First-principles data

Crystal	Symmetry	Case	Functional	Remark	Result
clean Al(111)	-	Si atom (in C3H9Si; bonded to 3 C, and to Al of the surface) of the adsorbed product of the step SiHMe3 → SiMe3* + H*, coverage 0.91 per nm²	r2SCAN ΔSCF on r2SCAN+rVV10 geometries	its lab check passed, but had no case like this; the product may have lower forms	E<sub>B</sub>(Si 2p3/2) (E<sub>F</sub> = 0, calibrated to one experimental line) 99.32 eV
OH adsorbed on Ir(111) precovered with 2.9 PF3 per nm²	-	1.03 nm² cell	rev-vdW-DF2	-	shortest adsorbate-to-substrate O–Ir bond distance 2.15 Å; O–H bond length in the adsorbate 0.98 Å
tetragonal Al<sub>3</sub>Zr	I4/mmm	free-standing (001) slab, 1.08 nm thick,, D023 structure, 7 atomic layers, both faces Al-terminated and cut 2.14 Å above the next Al/Zr layer, 300 K, current along [010], by projection on atomic spheres	r2SCAN	-	layer-resolved ballistic conductance fraction (layer 1 from the top, Al plane) 17.5 %; layer-resolved ballistic conductance fraction (layer 2 from the top, Al plane) 4.0 %; layer-resolved ballistic conductance fraction (layer 3 from the top, Zr plane) 24.7 %; layer-resolved ballistic conductance fraction (layer 4 from the top, Al plane) 7.7 %
the reactant complex of the gas-phase protolysis MoH2Cp2 + H2O2 → MoH(OOH)Cp2 + H2	-	singlet	PW6B95-D3(BJ)//ωB97X-D3(BJ)	not checked against measurements	ΔH(298 K) relative to separated reactants -32.2 kJ mol⁻¹
Mg-doped rock-salt BaO (1 Mg replacing Ba in 16 formula units)	-	stress-free, space group R3m, pseudocubic axes a ≤ b ≤ c, single domain at 0 K and fixed strain	LDA	not checked against measurements; the cell is polar, so this may be a frozen ferroelectric's response	dielectric constant along c between fields of ±1 MV/cm 44.5; field-induced polarisation along c at 1 MV/cm, stiffer sense 3.72 μC/cm²; stored energy per unit volume at 1 MV/cm applied along c in the stiffer sense 1.81 J/cm³; change in c-axis polarization on applying 1 MV/cm along c with the softer polarity 3.98 μC/cm²; energy storage density at 1 MV/cm in the softer direction along the c axis 1.98 J/cm³
SiH3SiH2SiH2 adsorbed on Si-terminated NiSi2(111) precovered with 5.2 CH2CHCH2 per nm²	-	1.15 nm² cell	optB88-vdW//rev-vdW-DF2	the same calculation in rev-vdW-DF2 missed its lab check on clean surfaces; the surface itself rearranges; an adsorbed state may be short-lived; the layer has a lower arrangement that the search missed; the search may have missed a lower arrangement of the layer	adsorption energy relative to that on the clean surface (positive = destabilized) 0.96 eV
SiBrCl adspecies on the Si termination of Mo<sub>5</sub>Si<sub>3</sub>(110)	-	-	rev-vdW-DF2	-	q<sub>ads</sub> (Bader) -0.27 e; work-function difference between the surface with and without the adsorbate, one adsorbate per 1.01 nm² 0.50 eV; largest harmonic frequency of the adsorbed species 492 cm^-1
GaP	F-43m	interstitial Li at the P core of the 30° Shockley partial, Burgers vector 1/6⟨112⟩, line along ⟨110⟩, glide plane (111), core structure: glide set, with its core atoms paired along the line, one defect per 15.4 Å of line	r2SCAN	not checked against measurements; includes the potential of a charged line, which depends on the cell	+1/-1 charge-state transition energy at the dislocation core, referenced to the bulk valence band edge 0.41 eV
bare a-HfO<sub>2</sub>	-	surface O atom (bonded to H and 2 Hf; donating an H bond to O; 0.2 Å above the adsorbate-free surface's top heavy atom) beside reacted H2O (split into OH (on Hf) and H (on O)), coverage 0.84 per nm²	r2SCAN+rVV10	one small patch, and a learned potential made the glass; other products may be lower	d(O–H) 1.01 Å; distance from O to its nearest bonded Hf neighbour 2.12 Å; longest O-Hf bond distance 2.13 Å; H···acceptor distance of the hydrogen bond donated to O 1.62 Å
amorphous oxide with a metal composition of In:Ga:Zn = 5:1:6	-	O atom (neighbours In at 2.08 Å (which has 5 O), In at 2.17 Å (5 O), In at 2.18 Å (5 O), In at 2.32 Å (6 O)), defect-free, quenched sample 6, 1 eV broadening, energy scale calibrated to ZnO's measured peak	r2SCAN with a full core hole	such values missed their lab check; a learned potential made the glass	leading-edge position of the O K-edge XAS at σ<sub>abs</sub> = 0.25 Mb 531.37 eV; O K-edge XAS intensity-weighted average energy (IWAE, 528–548 eV) 538.56 eV; location of the 1st of 4 maxima in the O K-edge absorption cross-section 532.6 eV; O K-edge XAS peak position (peak 2 of 4) 534.5 eV; O K-edge photoabsorption peak location (no. 3 of 4) 540.7 eV; oxygen K-edge absorption peak energy (4th of 4 peaks) 545.9 eV
a regular Si-O bond near the interface of SiO2 on Si0.5Ge0.5(001) strained to Si	-	0.8 Å into the amorphous SiO2 from interface 1, total charge 0, reaction: Si-O + H2 → Si-H + H-O	r2SCAN+rVV10	one path at one site in one model; not checked against measurements	E<sub>a</sub> (forward) 3.06 eV; reverse activation energy 0.70 eV; reaction energy 2.36 eV
SiF<sub>3</sub>OCH<sub>3</sub> + CH<sub>3</sub>OH → SiF<sub>2</sub>(OCH<sub>3</sub>)<sub>2</sub> + HF (gas-phase protonolysis)	-	-	CCSD(T)//ωB97X-D3(BJ)	the same calculation in ωB97M-V missed its lab check on activation energies	298 K activation enthalpy for the singlet channel measured from the separated-reactant asymptote 85.9 kJ mol⁻¹
cluster of 6 indium atoms on an octahedrally coordinated (1T) PtSe<sub>2</sub> monolayer	-	lowest form found, unreacted with the surface	rev-vdW-DF2	the same calculation in r2SCAN+rVV10 missed its lab check	cluster binding energy per atom vs. separated adatoms on the surface (positive = bound) 0.11 eV; E_(N−1) + E<sub>1</sub> − E<sub>N</sub> (adsorbed clusters and isolated adatom) 0.18 eV; cluster binding energy per atom with respect to atoms in vacuum (> 0 if bound) 1.93 eV; ΔE of fission into supported clusters of size 4 and 2 0.40 eV; ΔE of fission into supported clusters of size 3 and 3 0.47 eV
α-cristobalite SiO2(101) with 4.9 single silanols per nm²	-	reaction O-Ta(NMe2)4* + NH2 → O-Ta(NMe2)3(NMeCH2)* + NH3 (hydrogen abstraction by a radical; following O-H* + Ta(NMe2)5 → O-Ta(NMe2)4* + HNMe2; the grafted Ta is bonded to one O of the surface), 1.63 nm² cell	r2SCAN+rVV10	-	post-reaction HOMO level of the slab relative to E<sub>vac</sub> (any gaseous by-product removed) -3.32 eV; vacuum-aligned lowest empty level of the slab after reaction and purge of any gaseous product -1.87 eV; Δμ<sub>z</sub> per cell (z outward, surface after the step minus surface before, any gaseous product removed) -0.03 e Å
zinc-blende GaAs	F-43m	As–vacancy complex (AsGa–VGa), charge -2, spin 1/2, about Cs symmetry, nucleus: As with 2 Ga at 2.47 Å and 1 As at 2.50 Å, 4.36 Å from the atom with the most spin	DD-PBE0 on HSE06 geometries	the isotropic part lacks core polarization	Fermi contact hyperfine constant of ⁷⁵As -28.9 MHz; axial hyperfine interaction parameter b for ⁷⁵As (where A∥ = a + 2b) 39.4 MHz
cubic MgO	Fm-3m	N–N complex (NO–NO), charge -1, spin 1/2, about D2h symmetry, nucleus: Mg with 5 O at 2.11 to 2.13 Å and 1 N at 2.12 Å, 2.12 Å from the atom with the most spin, mean of 4 alike	HSE06	the isotropic part lacks core polarization	A<sub>iso</sub>(²⁵Mg) -2.92 MHz; ²⁵Mg axial hyperfine parameter b (A∥ = a + 2b) -0.83 MHz
amorphous-phase In<sub>2</sub>O<sub>3</sub>	-	reaction In-O + H2 → In-H + H-O of one molecule with one In-O bond, at one 2.13 Å bond picked for a low transition state, with the attacked In bonded to 5 O, and the leaving O to 4 In at angles of 102°, 112° and 141° to the bond, before the molecule comes	r2SCAN+rVV10	a learned potential made the glass	q<sub>Bader</sub>(attacked In) 1.90 e; partial charge (Bader) on the leaving O -1.27 e
aqueous cleavage of the Zn-O bond of Zn(OH)(H2O)2-OZn(OH)(H2O)2 (a cluster model of an oxide of In, Ga, Zn or Sn, such as IGZO or ITO) by H2O2 (keeping its O-O bond)	-	3 further explicit waters, etchant at 1 mol/L, a path on which the metal first binds the new group	ωB97M-V/C-PCM//B3LYP-D4	this method missed its lab check; the change with temperature is unreliable; the metal has fewer neighbors than in many solids, so may react far more easily than its film; the metal may hold too few waters; ωB97M-V's barriers on metals are below measured ones; forms with a further bridge, which can be much lower, were left out	log10 of the Eyring rate constant per bond (s⁻¹) at 80 °C and 1 M etchant 8.1
amorphous In-Ga-Zn oxide (In:Ga:Zn = 1:4:1)	-	Ga atom (neighbours O at 1.86, 1.87, 1.95 and 2.17 Å; H at 1.75 Å; nearest metal Ga at 2.93 Å; 1.75 Å from the defect) at an O vacancy holding one H (charge +1; as H on metal; the missing O was bonded to 1 In, 1 Ga and 1 Zn; nearest metals Ga at 1.9 Å, In at 2.2 Å, Zn at 2.2 Å, Ga at 3.4 Å and Ga at 3.6 Å)	LAK ΔSCF on r2SCAN geometries	not checked against measurements; a learned potential made the glass; without the cell's charged background, about 0.2 eV higher per unit of positive charge	E<sub>B</sub>(Ga 2p) − ⟨E<sub>B</sub>(Ga 2p, defect-free film)⟩ 0.46 eV
reaction [TiO(H<sub>2</sub>O)<sub>5</sub>]²⁺ + C<sub>2</sub>H<sub>6</sub>O<sub>2</sub> ⇌ [TiO(C<sub>2</sub>H<sub>6</sub>O<sub>2</sub>)(H<sub>2</sub>O)<sub>3</sub>]²⁺ + 2 H<sub>2</sub>O in aqueous solution	-	ligand, in any protonation state: ethylene glycol	ωB97M-V/SMD//B3LYP-D4 with 12 explicit outer waters	not checked against measurements, and ωB97M-V/SMD's mean absolute error on binding constants is 2.5 log units	log10(K<sub>eq</sub>) at T = 25 °C 1.9; standard Gibbs free energy of reaction at 25 °C -10.9 kJ mol⁻¹
Rh segregant at the Σ3 (111)[1-10] STGB in bcc Mo	-	one solute atom per 0.69 nm²	r2SCAN	only its sign was checked against measurements	Rice-Wang change in work of separation per solute atom, solute at its most stable site on either fracture surface (negative if embrittling) 0.14 eV; change in work of separation per area, solute in the most favourable surface site on either side of the fracture 0.03 J/m²
bare β-Ga2O3(010)	-	reaction Ga* + 3 HCl(g) + PEt3(g) → Ga vacancy holding 3 H + GaCl3(PEt3)(g) at a top Ga atom (originally bonded to 3 O), 1.37 nm² cell	ωB97M-V//r2SCAN+rVV10	not checked against measurements; the surface is metastable, as it has a lower form	energy change of the overall reaction per etched atom -5.59 eV
cubic SrTiO3 (Pm-3m) with H on 2.08% of the O sites (1.0×10²¹ cm⁻³)	-	periodic array of neutral dopants, at the undoped r2SCAN lattice	r2SCAN	the same calculation in HSE06 missed its lab check	[m<sub>opt</sub>(SOC) − m<sub>opt</sub>(no SOC)]/m<sub>opt</sub>(no SOC) for the rigid-band pristine host with the same number of electrons 1 %
solid Zn(C12H28NP2Te2)2 (C12H28NP2Te2 has SMILES CC(C)P(=[Te])(N=P([Te-])(C(C)C)C(C)C)C(C)C)	-	molecular crystal, space group P21/c, 4 formula units per primitive cell	PBE0-D4//rev-vdW-DF2	the same calculation in rev-vdW-DF2 missed its lab check on differences between like compounds	magnitude of the static lattice energy (vibrations neglected) 198.2 kJ mol⁻¹; heat of sublimation at 298 K (approximated as static energy − 2RT) 193.2 kJ mol⁻¹; D4 dispersion contribution to the static sublimation energy 220.8 kJ mol⁻¹
an extra Mg atom in hydrogenated amorphous silicon carbonitride (SiCN:H) with 21% H	-	mean over cells' lowest sites	DD-PBE0 on r2SCAN geometries	not checked against measurements; the glass is a bond-switching model; the guest binds to a flaw of the glass in some cells; a charge between them is left out, as it didn't stay on the guest	(2+/0) defect level above the top of the valence band 1.95 eV
first saddle point on the aqueous pathway for Si-Si bond cleavage in Si(SiH<sub>3</sub>)F<sub>2</sub>-SiH<sub>3</sub> (Si cluster model) by H₂O	-	6 further explicit waters, in pure water, associative path; at this point: Si-O forms and H transfer	ωB97M-V/SMD//B3LYP-D4	-	WBI of the Si–Si bond to the leaving group 0.93; IAO-derived charge of the silicon center 1.15 e; q<sub>IAO</sub>(leaving Si) 0.32 e; Wiberg bond order of the Si–O bond being formed 0.41
clean Pt(111)	-	reaction NMe2* → NMe* + CH3* (ligand's decomposition on a metal; following HNMe2 → NMe2* + H), 1.07 nm² cell	transition-state theory on rev-vdW-DF2//r2SCAN+rVV10	not checked against measurements; its electronic state is in doubt	log k (base 10, s⁻¹) relative to the beginning of the reaction pathway, T = 100 °C -8.8; log k (base 10, s⁻¹) relative to the beginning of the reaction pathway, T = 200 °C -4.1; log k (base 10, s⁻¹) relative to the beginning of the reaction pathway, T = 300 °C -1.0; log k (base 10, s⁻¹) relative to the beginning of the reaction pathway, T = 400 °C 1.2
alpha-Al<sub>2</sub>O<sub>3</sub>	-	Ga–Y complex (GaAl–YAl), charge +1, spin 1/2, about C1 symmetry, nucleus: O with 4 Al at 1.87 to 2.02 Å, 2.43 Å from the atom with the most spin	DD-PBE0 on HSE06 geometries	-	¹⁷O hyperfine coupling (A<sub>xx</sub> + A<sub>yy</sub> + A<sub>zz</sub>)/3 -20.8 MHz; anisotropic ¹⁷O hyperfine coupling constant b (A∥ = a + 2b) -20.9 MHz; e²qQ/h for ¹⁷O -1.01 MHz; atomic spin population (Voronoi partitioning) 0.117 electrons
H/Ge(111) at a coverage of one H on every top-layer Ge atom	-	etch step (*Ge)GeCl3 + H2O(g) → *GeH + GeCl3(OH)(g) (H2O breaking the last Ge-Ge back bond), 1.25 nm² cell	transition-state theory on HSE06-D3(BJ)//r2SCAN+rVV10 with a ωB97M-V cluster correction	r2SCAN+rVV10 missed its lab check on barriers	log10(r/s⁻¹) for barrier crossing per vacant site from the gas at 1 Torr and 25 °C -36.1; log10(r/s⁻¹) for barrier crossing per vacant site from the gas at 1 Torr and 250 °C -19.6; log10(r/s⁻¹) for barrier crossing per vacant site from the gas at 1 Torr and 600 °C -10.7; decadic logarithm of the barrier-crossing rate constant in s⁻¹ from the adsorbed state at 25 °C -30.5; decadic logarithm of the barrier-crossing rate constant in s⁻¹ from the adsorbed state at 250 °C -12.8
zinc-blende CdTe	-	Pd dopant on a Cd site (PdCd), net spin 3 μB at charge +1 and 2 μB at charge 0	r2SCAN	such values missed their lab check	free-to-bound emission linewidth at 0 K (electron capture in charge state +1) 0.10 eV
cubic BAs	F-43m	Bi dopant on a B site (BiB), net spin 0 μB at charge +2 and 1 μB at charge +1	HISS	such values missed their lab check	E<sub>rel</sub> (q = +2, from the q = +1 geometry) 0.09 eV; Huang-Rhys parameter for charge state +2, from the relaxed geometry of charge state +1 2.7; effective vibrational energy ħΩ of the charge +2 state along the +2/+1 configuration coordinate 35 meV; E<sub>rel</sub> (q = +1, from the q = +2 geometry) 0.09 eV; Huang-Rhys parameter for charge state +1, from the relaxed geometry of charge state +2 2.8; effective vibrational energy ħΩ of the charge +1 state along the +2/+1 configuration coordinate 33 meV
cubic C	Fd-3m	B–Mg complex (BC–MgC), charge +1, spin 1, about C3v symmetry, nucleus: Mg with 1 B at 1.87 Å and 11 C at 1.92 to 2.57 Å, part of the defect, 1.92 Å from the atom with the most spin	HSE06	the isotropic part lacks core polarization	principal value of A(²⁵Mg) with the lowest magnitude 17.7 MHz; ²⁵Mg HFC principal component A<sub>ii</sub> (middle in magnitude) 17.7 MHz; magnesium-25 hyperfine interaction along the principal axis of strongest coupling 25.3 MHz